Calculated properties

| Formula | Symmetry | Case | Theory | Remark | Result |
|---|---|---|---|---|---|
| rutile tin(IV) oxide | - | -3% uniaxial strain along [001] | GGA-PBEsol | - | lowest ω_opt(Γ) (< 0 if imaginary) 95.24 cm⁻¹ |
| hcp Sr | P63/mmc | - | r²SCAN | - | lowest ω_opt(Γ) (< 0 if imaginary) 39.15 cm⁻¹ |
| nickel disilicide | No. 225 | +1.5% uniaxial strain along [001] | r²SCAN | - | lowest ω_opt(Γ) (< 0 if imaginary) 316.4 cm⁻¹ |
| SnSi2 | I-4m2 | -1.6% biaxial strain in the (110) plane | r²SCAN | - | lowest ω_opt(Γ) (< 0 if imaginary) 67.40 cm⁻¹ |
| Ga5P3AsSb | No. 8 | - | GFN1-xTB (tight binding) | - | lowest ω_opt(Γ) (< 0 if imaginary) 28.48 cm⁻¹ |
| TaSiC2 | P63mc | - | PET-MAD-S 1.6 (machine-learned potential) | - | lowest ω_opt(Γ) (< 0 if imaginary) 71.01 cm⁻¹ |
| Cu2InGaO4 | No. 10 | - | MACE-MPA-0 (machine-learned potential) | - | lowest ω_opt(Γ) (< 0 if imaginary) 78.85 cm⁻¹ |
| caesium calcium hydride | No. 221 | +2% biaxial strain in the (111) plane | r2SCAN+D4 | - | lowest ω_opt(Γ) (< 0 if imaginary) 109.2 cm⁻¹; relative permittivity ε_r (electronic contribution, averaged over directions) 3.192; polarization-averaged long-wavelength refractive index 1.787; birefringence (n_e − n_o) 0.000 |
| LuYAl2O6 | P4/mmm | - | MACE-MPA-0 (machine-learned potential) | - | lowest ω_opt(Γ) (< 0 if imaginary) -94.53 cm⁻¹ |
| ordered Ga0.5Al0.5N | No. 156 | +1.5% uniaxial strain along [1-100] | GGA-PBEsol | - | lowest ω_opt(Γ) (< 0 if imaginary) 180.8 cm⁻¹ |
| Pb3Si2C | I-4m2 | - | DFT-LDA | - | lowest ω_opt(Γ) (< 0 if imaginary) 35.12 cm⁻¹ |
| HgCdSSe | No. 25 | - | GGA-PBE | - | lowest ω_opt(Γ) (< 0 if imaginary) 27.45 cm⁻¹ |
| LaYAl2O6 | No. 155 | +2.4% uniaxial strain along [11-20] | r²SCAN | doubtful: the cells may differ in a second way, such as a distortion that only some of them made, so their differences needn't come from the stated change | lowest ω_opt(Γ) (< 0 if imaginary) -82.04 cm⁻¹; relative permittivity ε_r (electronic contribution, averaged over directions) 4.150 |
| GeTi5C5Sn | No. 8 | - | MACE-MPA-0 (machine-learned potential) | - | lowest ω_opt(Γ) (< 0 if imaginary) 113.4 cm⁻¹ |
| ordered ZnS0.5Se0.5 | No. 115 | +0.8% biaxial strain in the (110) plane | GGA-PBE | - | lowest ω_opt(Γ) (< 0 if imaginary) 78.44 cm⁻¹ |
| Ge2Sb2Se2Te3 | No. 8 | - | PET-OMat-S (machine-learned potential) | - | lowest ω_opt(Γ) (< 0 if imaginary) -93.25 cm⁻¹ |
| ZrBrCl | P4/nmm | - | GGA-PBE | - | lowest ω_opt(Γ) (< 0 if imaginary) -117.5 cm⁻¹ |
| FeCoPdNi | No. 47 | - | MACE-MPA-0 (machine-learned potential) | - | lowest ω_opt(Γ) (< 0 if imaginary) 135.2 cm⁻¹ |
| Pt2Pd3Ge2Si3 | No. 156 | - | SevenNet-0 (machine-learned potential) | doubtful: it relaxed to a cell whose proportions differ from the given one's by over 8% | lowest ω_opt(Γ) (< 0 if imaginary) 39.98 cm⁻¹ |
| rhombohedral silver bismuth diselenide | No. 166 | +3.6% uniaxial strain along [11-20] | GGA-PBEsol | - | lowest ω_opt(Γ) (< 0 if imaginary) 59.37 cm⁻¹ |
| LiMn4O8 | No. 166 | - | PET-OMat-S (machine-learned potential) | - | lowest ω_opt(Γ) (< 0 if imaginary) -487.9 cm⁻¹ |
| Al5P3As2 | R3m | +2% uniaxial strain along [0001] | MACE-MPA-0 (machine-learned potential) | - | lowest ω_opt(Γ) (< 0 if imaginary) 63.44 cm⁻¹ |
| ordered Zn0.25Cd0.75Te | No. 215 | -2.4% uniaxial strain along [110] | GGA-PBE | - | lowest ω_opt(Γ) (< 0 if imaginary) -60.83 cm⁻¹ |
| Cd3Ag3AsP2 | No. 174 | - | PET-OMAD-S (machine-learned potential) | - | lowest ω_opt(Γ) (< 0 if imaginary) -80.33 cm⁻¹ |